compound	space group	system	theory	remark	result
Pb3Sn2Se5	R-3m	(11-20) surface, 8.5 Å film	HSE12	-	theoretical smallest direct gap 1.661 eV
Ba3Ni2O6(101) surface	I4/mmm	7.6 Å film	HSE	-	net moment 0.36 μB/atom
Ga3BAs4	P1	Hg substituting for B (HgB), 1 in 4	r²SCAN	-	substitution energy -0.06 eV
Ti4AlAsN2	P-6m2	neutral Al self-interstitial (Al_i), 32-atom cell, from the pure elements	r²SCAN	-	defect formation energy 1.95 eV
Ba3ScBi2O9	P-3m1	neutral Bi monovacancy (VBi), 30-atom cell, from the pure elements	GGA-PBEsol	-	defect formation energy 8.19 eV
PtGaGe	F-43m	-	r²SCAN	-	density of states within about 0.4 eV of the Fermi level 0.290 states/eV per atom
Sc2SbS	Pnma	-	GGA-PBEsol	-	energy of formation -1.49 eV/atom
Co2Al3Si	Fd-3m	neutral C in an interstitial position (C_i), 24-atom cell	HSE	-	density of states within about 0.4 eV of the Fermi level 0.325 states/eV per atom
KOsF6	R-3	-	r²SCAN	-	largest spin moment on one atom 2.285 μB
TiSnPtS6	R3	-	r2SCAN+rVV10	-	theoretical band gap 0.83 eV
PtCu2Al2	P3m1	neutral Pt vacancy, 30-atom cell, from the pure elements	DFT-LDA	doubtful: it includes the strain energy of another functional's geometry	defect formation energy 3.15 eV
Zr2N2Se	P63/mmc	(10-11) surface, 12.2 Å film	DFT-LDA	-	theoretical band gap 1.04 eV
Ta4TiV3Fe4	P2/m	-	PET-OMat-S (machine-learned potential)	-	bulk modulus 191 GPa
UCu2Ge2(100) surface	I4/mmm	4.0 Å film	GGA-PBEsol	-	mean distance to the nearest neighbour 2.493 Å; distance between the film's outermost nuclei 2.467 Å; shortest distance between two atoms 2.376 Å
La2Ir	P-3m1	-	HSE12	-	density of states within about 0.4 eV of the Fermi level 0.577 states/eV per atom
Fe2O3	R-3c	Ni substituting for Fe (NiFe), 1 in 16	GGA-PBEsol	doubtful	density of states within about 0.4 eV of the Fermi level 0.729 states/eV per atom; spin polarisation near the Fermi level -76.91 %; net spin moment of the cell 14 μB; largest spin moment on one atom 0.982 μB
Co2ZrSi2	I4/mmm	Mg substituting for Co, 1 in 10	r²SCAN	-	substitution energy 2.25 eV
Hf2Se3Te	Pm	sheet, 2 layers	r2SCAN+rVV10	doubtful	electron affinity 4.96 eV
InGa5TeSe5	-	neutral In antisite on the Ga site (InGa) (site 1 of 5) in a sheet, 36-atom cell	SOGGA	doubtful	ionization energy 5.45 eV
Nb2RhCo2	P4/mbm	Ag substituting for Rh (AgRh), 1 in 6	rev-vdW-DF2	doubtful: it includes the strain energy of another functional's geometry	substitution energy 1.03 eV
Ba2CaMgCd2P2As2	Cm	-	PET-MAD-S 1.6 (machine-learned potential)	-	bulk modulus 48 GPa
AuAsO3	C2/m	neutral O monovacancy (VO) (2-fold site), 30-atom cell	r²SCAN	-	mean outward shift of the defect site's first shell of neighbours -0.006 Å; largest shift of a host atom 0.208 Å
MgCd4SeTe4	Cm	As substituting for Te (AsTe) (site 3 of 4), 1 in 12	r²SCAN	-	lattice constant a 7.880 Å; lattice constant b 4.553 Å; lattice constant c 18.64 Å; mean distance from the doped site to its 4 nearest neighbours 2.565 Å; change in volume per atom -1.522 %
Ba4Rh2AuZn	P-6m2	neutral Au vacancy, 32-atom cell, from the pure elements	MACE-MPA-0 (machine-learned potential)	-	defect formation energy 1.75 eV
TaNi6Zn	P4/mmm	Sn substituting for Ta (SnTa), 1 in 4	MACE-MPA-0 (machine-learned potential)	-	substitution energy 1.20 eV
Ca2PbI6	P-31m	-	DFT-LDA	-	hole mass (harmonic mean over directions) 0.945 m_e; shear modulus (Hill average) 9.25 GPa; Young's modulus (Hill average) 23.90 GPa; elastic constant C11 35.53 GPa; elastic constant C12 11.79 GPa
Ba6Ga5N	R-3c	neutral O in an interstitial position (O_i), 24-atom cell	GGA-PBEsol	doubtful: the average over energy may be far from the value at the Fermi level itself, and can even change the other way	density of states within about 0.4 eV of the Fermi level 0.382 states/eV per atom
AgCd2GaSe4	Pm	Si substituting for Ga (SiGa), 1 in 4	r²SCAN	-	substitution energy 1.59 eV
MnFeAl2	-	film with its surfaces parallel to the (110) planes, about 8 Å thick	HSE	doubtful	work function 4.64 eV
CrFe4Rh	F-43m	neutral Fe monovacancy (VFe), 24-atom cell	r²SCAN	-	density of states within about 0.4 eV of the Fermi level 0.973 states/eV per atom; spin polarisation near the Fermi level 17.52 %; net spin moment of the cell 58.71 μB; largest spin moment on one atom 3.188 μB
Fr3LuF6	I4/m	neutral Lu interstitial, 30-atom cell	GGA-PBEsol	doubtful	net spin moment of the cell 0.336 μB; largest spin moment on one atom 0.012 μB
HfTa4C5(001) surface	I4/m	4.5 Å film	r²SCAN	-	surface energy 1.90 J/m2